DFT results

Crystal; System; Theory; Remark; Result
a 5-layer stack of MoS2 in AbA BaB AcA BaB AbA stacking; sites lettered from the bottom, anions in capitals; DFT-LDA; not checked against measurements; "valence band maximum relative to the vacuum above -5.385 eV; conduction band minimum relative to the vacuum above -4.590 eV"
5-layer stack of WSe2 in AbA BcB AbA BcB CbC stacking; bottom-up stacking notation, uppercase anions; rev-vdW-DF2; not checked against measurements; "valence band maximum relative to the vacuum above -5.109 eV; conduction band minimum relative to the vacuum above -4.051 eV"
antiparallel bilayer of BN in Ab Cb stacking; bottom-up stacking notation, uppercase anions; rev-vdW-DF2 with spin-orbit coupling; not checked against measurements; "valence band maximum relative to the vacuum above (at 0.98 of the way from Γ to K) -6.014 eV; share of the valence band maximum on layer 1 from the bottom 50 %; share of the valence band maximum on layer 2 from the bottom 50 %; conduction band minimum relative to the vacuum above (at K) -1.906 eV; share of the conduction band minimum on layer 1 from the bottom 50 %; share of the conduction band minimum on layer 2 from the bottom 50 %"
monolayer GaSe-type GaTe on a polar monolayer of α-In2Se3; 1×1 on 1×1 cells, the polar layer strained to fit, the polar layer's dipole away from GaSe-type GaTe, which lies on its sixfold side; optB86b-vdW; not checked against measurements; "valence band maximum relative to the vacuum above -5.286 eV; conduction band minimum relative to the vacuum above -5.099 eV"
AbA/BcB/CaC/AbA/BcB/CaC/AbA-stacked 7-layer WS₂; bottom-up stacking notation, uppercase anions; DFT-LDA; not checked against measurements; "valence band maximum relative to the vacuum above -5.395 eV; conduction band minimum relative to the vacuum above -4.663 eV"
stack of α-In2Se3-type Ga2Se3 (fourfold side up), α-In2Se3-type Ga2Se3 (fourfold side down) and α-In2Se3-type Ga2Se3 (fourfold side down) (bottom to top) in AcBbA BaAcB AbBcA stacking; bottom-up stacking notation, uppercase anions; rev-vdW-DF2; "not checked against measurements; rough, as the gap is nearly or fully closed"; "valence band maximum relative to the vacuum above -6.180 eV; conduction band minimum relative to the vacuum above -6.194 eV"
2 QL α-In₂Se₃ film (AbBcA BaCcB from bottom to top, four-coordinate sides on the outside); biaxially strained by -4%, stacking written from the bottom layer up, anion sites capitalized; rev-vdW-DF2; "not checked against measurements; a layer's own planes slip at some shifts, so it may keep its form only by symmetry"; "valence band maximum relative to the vacuum above -4.927 eV; conduction band minimum relative to the vacuum above -4.442 eV"
stack of MoS2, WS2 and WS2 (bottom to top) in AbA BcB CaC stacking; stacking written from the bottom layer up, anion sites capitalized, lattice mismatch fully accommodated by strain; HSE06 on r2SCAN+rVV10 geometries; not checked against measurements; "valence band maximum relative to the vacuum above (at Γ) -5.672 eV; share of the valence band maximum on layer 1 from the bottom 10 %; share of the valence band maximum on layer 2 from the bottom 58 %; share of the valence band maximum on layer 3 from the bottom 31 %; conduction band minimum relative to the vacuum above (at K) -4.297 eV; share of the conduction band minimum on layer 1 from the bottom 100 %"